Simulation summary

CaMgN$_{12}$ (#22) by DFT (LDA) (remark: doubtful: it includes the strain energy of another functional's geometry) → E$_{mix}$ (ref. CaN$_6$ and MgN$_6$, both Fddd) 3.679 meV per atom